{"compound": "gas-phase ion-pair formation e⁻ + Rh(Me-amd)(CO) → Rh(CO)⁺ + Me-amd⁻ + e⁻", "system": "Me-amd: N,N'-dimethylacetamidinato", "method": "B2GP-PLYP-D3(BJ)//ωB97X-D3(BJ)", "remark": "not checked against measurements", "0 K thermochemical threshold energy [eV]": 9.57}
{"compound": "CH2C on CO/Rh(111) at a precoverage of 6.0 CO/nm²", "system": "1.01 nm² cell", "method": "RPBE//rev-vdW-DF2", "remark": "the same calculation in rev-vdW-DF2 missed its lab check on clean surfaces", "energy of formation from CH4(g) and H2(g) [eV]": 2.46, "shift in adsorption energy vs. the clean surface (positive if weaker) [eV]": 0.12}
{"compound": "amorphous-phase Ga2O3", "system": "H atom (neighbours Ga at 1.64 Å (which has 3 O), Ga at 2.05 Å (3 O); nearest O at 2.56 and 2.73 Å) at an O vacancy holding one H (charge 0; as H on metal; the missing O was bonded to 3 Ga; nearest metals Ga at 1.8 Å, Ga at 2.2 Å, Ga at 2.2 Å, Ga at 3.0 Å and Ga at 3.2 Å)", "method": "r²SCAN", "remark": "a learned potential made the glass; this form is never the stable one in HSE06", "s-orbital spin population in the atom's PAW sphere [electrons]": 0.000}
{"compound": "the fourth transition state in the aqueous cleavage of the Si-N bond of SiF3-NHSiH3 (a cluster model of silicon nitride) by HF", "system": "3 further explicit waters, etchant at 1 mol/L, associative path; at this point: Si-N breaks and H transfer", "method": "B3LYP-D4/C-PCM", "Si-N bond distance (bond to the leaving group) [Å]": 3.324, "imaginary frequency (absolute value) [cm⁻¹]": 52}
{"compound": "clean h-La2O3(0001)", "system": "reaction La(OCH3)* + CH3OH(g) → La(OCH3)2* + H* (on O) at a top La atom (originally bonded to 6 O), 1.20 nm² cell", "method": "ωB97M-V//r²SCAN+rVV10", "remark": "not checked against measurements", "ligand-uptake reaction energy [eV]": -1.43}
{"compound": "P21/c Hf0.5Zr0.5O2 co-doped with 12.5% Gd and 6.25% Ti on the cation sublattice, charge-compensated by vacancies on 3.12% of O sites", "system": "stress-free, one quasi-random Hf13Zr13Gd4Ti2O62 cell", "method": "HSE06 on r²SCAN+rVV10 geometries", "remark": "not checked against measurements; the polar phase is strongly distorted", "energy difference from the polar Pca2_1 phase, E − E(Pca2_1) [meV per formula unit]": -33.7}
{"compound": "amorphous oxide with a metal composition of In:Ga:Zn = 1:3:2", "system": "Ga atom (bonded to 4 O; 3.45 Å from the defect) at interstitial H (charge -1; as a hydroxyl; nearest metals Ga at 2.4 Å, Ga at 2.5 Å, Ga at 2.5 Å, Ga at 2.7 Å and In at 3.3 Å)", "method": "r²SCAN", "remark": "such values missed their lab check; a learned potential made the glass; it may ionize in a larger cell; metals trap two of the electrons, and in HSE06 such forms are almost never as stable as charge +1", "⁷¹Ga quadrupolar coupling constant C_Q [MHz]": 17.7, "ηQ": 0.17}
{"compound": "Zn at the [1-100](11-21) STGB in hcp Ru (tilt axis [1-100], boundary plane (11-21))", "system": "substituting for Ru 3.2 Å from the boundary plane, one solute atom per 0.84 nm²", "method": "r²SCAN", "remark": "this method missed its lab check", "segregation energy relative to a substitutional site in bulk Ru (negative = favorable segregation) [eV]": -0.16}
{"compound": "Al–Cl scission reaction Al(C5H7O2)Cl2* → Al(C5H7O2)Cl* + Cl* (C5H7O2 = acac) on Al/Co-terminated CoAl(110)", "system": "acac: acetylacetonate", "method": "RPBE//rev-vdW-DF2", "remark": "this method puts whole depositions too far uphill; the program warned about an electronic state", "energy change of the surface reaction, each species adsorbed on its own [eV]": -0.20}
{"compound": "I-transfer step from adsorbed SiI2CH3 to the Cu(111) surface, SiI2CH3* → SiICH3* + I*", "method": "RPBE//rev-vdW-DF2", "remark": "not checked against measurements", "energy change of the surface reaction, each species adsorbed on its own [eV]": 0.54}
{"compound": "diamond (C)", "system": "lattice vacancy complexed with an interstitial H atom, charge -2, spin 1/2, about Cs symmetry, nucleus: C with 4 C at 1.51 to 1.56 Å, 1.51 Å from the atom with the most spin, mean of 2 alike", "method": "r²SCAN on HSE06 geometries", "remark": "in a test radical the isotropic part was over 25% off the all-electron value", "¹³C isotropic hyperfine parameter a_iso [MHz]": -8.13, "¹³C anisotropic hyperfine parameter b (A∥ = a + 2b) [MHz]": 1.87}
{"compound": "gaseous SiH2(PMe3)", "system": "name: dihydrido(trimethylphosphine)silicon", "method": "ωB97M-V//ωB97X-D3(BJ)", "Si(3p) character of the hole left by vertical ionisation [%]": 62, "Si(3s) character of the hole left by vertical ionisation [%]": 23, "H(1s) character of the hole left by vertical ionisation [%]": 7, "root-mean-square orbital radius r_rms of the electron removed by vertical ionization [Å]": 1.8}
{"compound": "the gas-phase reaction Hf(MeCp)2(CH3)2 + HOSiH2OSiH2OH → Hf(OSiH2OSiH2OH)(MeCp)(CH3)2 + MeCpH", "system": "path: direct proton transfer from the second OH; second reactant: a molecular model of a pair of neighbouring silanols; surface modeled: silica; MeCpH: 1-methylcyclopentadiene", "method": "r²SCAN-D4//ωB97X-D3(BJ)", "remark": "not checked against measurements; part of the path wasn't followed, so the barrier may be higher", "enthalpy change at 298 K from the separated reactants to the singlet activated complex of step 1 of 2 [kJ/mol]": 55.6}
{"compound": "alpha-Si3N4", "system": "substitutional Cd on the Si site, on the 6c site with 4 N neighbours at a mean 1.73 Å", "method": "HSE06", "no-phonon line energy for electron trapping by the defect in charge state -1 [eV]": 4.68, "lattice reorganization energy λ (e⁻ capture, initial q = -1) [eV]": 0.84, "average phonon energy for electron capture in charge state -1 [meV]": 94, "S (Huang–Rhys, lower bound) for e⁻ capture at q = -1": 9.0, "classical ΔEb for nonradiative electron capture at charge -1 [eV]": 4.37, "PL peak position for radiative electron capture by the -1 charge state [eV]": 3.83}
{"compound": "amorphous-phase InGaZnO4", "system": "O atom (bonded to 2 In, 1 Ga and 1 Zn; 3.11 Å from the defect) at an O vacancy (charge 0; the missing O was bonded to 3 In and 1 Ga; nearest metals Ga at 1.8 Å, In at 2.0 Å, In at 2.3 Å, In at 2.6 Å and Ga at 3.6 Å)", "method": "HSE06 on r²SCAN geometries", "remark": "such values missed their lab check; a learned potential made the glass; it may ionize in a larger cell", "C_Q(¹⁷O) [MHz]": -1.01}
{"compound": "4H-SiC(0001), with one OH on each top Si atom", "system": "reaction O-H* + Hf(NMe2)4 → O-Hf(NMe2)3* + HNMe2 (first ligand exchange), 0.98 nm² cell", "method": "r²SCAN+rVV10", "remark": "this method missed its lab check on barriers; a barrierless path may exist; a lower path may exist; on the hexagonally stacked one of this polytype's two terraces", "Ea from the adsorbed state [eV]": 0.15, "transition-state energy relative to the separated reactants [eV]": -0.74}
{"compound": "antimony in place of an zirconium atom in amorphous Zr61Ni39", "system": "mean over sites", "method": "RPBE on r²SCAN geometries", "remark": "the same calculation in r2SCAN missed its lab check; a learned potential made the glass; only 1 site gave a value; sites were chosen for an easy hop of the host's atom", "difference in vacancy-mediated diffusion activation energy from Zr self-diffusion, taken as barrier difference less vacancy binding energy [eV]": 0.02}
{"compound": "Cu2O(100) surface bearing 5.6 bridging OH groups per nm², representing the native oxide of copper", "system": "HfI4 adsorbed, 1.43 nm² cell, gas at 10 Pa", "method": "transition-state theory on HSE06-D3(BJ)//r²SCAN+rVV10", "remark": "not checked against measurements; includes a rearrangement of the surface", "log10 θeq of the intact molecule at 250 °C, neglecting reactions": 0.0}
{"compound": "gaseous Al(tBu)2", "system": "name: bis(tert-butyl)aluminium", "method": "ωB97M-V without VV10//ωB97X-D3(BJ)", "remark": "not checked against measurements", "mean static electronic polarizability volume α′ [Å³]": 21.6}
{"compound": "a bilayer of WSSe (S-W-Se from the bottom) in AbA CaC stacking", "system": "sites lettered from the bottom, anions in capitals", "method": "LDA", "remark": "not checked against measurements", "valence band edge Ev relative to the vacuum above the top surface [eV]": -4.574, "CBM energy referenced to the top-surface vacuum level [eV]": -3.572}
{"compound": "S in place of one Ni atom 5.2 Å below the ferromagnetic Ni(100) surface", "method": "RPBE on rescaled rev-vdW-DF2 geometries", "remark": "the same calculation in rev-vdW-DF2 missed its lab check on pure metals", "substitution energy E_sub with μ_S = E(H2S) − E(H2) in the gas phase and μ_Ni from FM bulk Ni [eV]": 0.91}
{"compound": "hydroxylated m-HfO2(-111) with 2.3 terminal and 2.3 bridging OH groups per nm²", "system": "reaction O-H* + Hf(NEtMe)4 → O-Hf(NEtMe)3* + HNEtMe (first ligand exchange), 1.31 nm² cell", "method": "transition-state theory on r²SCAN+rVV10", "remark": "this method missed its lab check on barriers; a lower path may exist", "log10 of the surface reaction rate constant in s⁻¹, starting from the adsorbed state, at 100 °C": 11.4, "log10 of the surface reaction rate constant in s⁻¹, starting from the adsorbed state, at 200 °C": 11.7, "log10 of the surface reaction rate constant in s⁻¹, starting from the adsorbed state, at 300 °C": 11.8, "log10 of the surface reaction rate constant in s⁻¹, starting from the adsorbed state, at 400 °C": 12.0}
{"compound": "CH4 adsorbed on the silicon-terminated (021) face of the C49 polymorph of TiSi2 (a axis shortest, b axis longest)", "method": "detailed balance with unit sticking on rev-vdW-DF2", "remark": "this method missed its lab check on binding energies", "log₁₀ of the desorption rate coefficient in s⁻¹ at 200 °C": 11.5, "log₁₀ of the desorption rate coefficient in s⁻¹ at 300 °C": 11.6, "log₁₀ of the desorption rate coefficient in s⁻¹ at 400 °C": 11.6}
{"compound": "surface reaction Al(C2H5)3* + RhF6* ⟶ Al(C2H5)3F* + RhF5* on the Al/Rh-terminated RhAl(110) slab", "method": "optB88-vdW//rev-vdW-DF2", "remark": "this method puts whole depositions too far uphill; a bond is so stretched that an adsorbate may be little more than its pieces", "energy change of the surface reaction, each species adsorbed on its own [eV]": -3.85}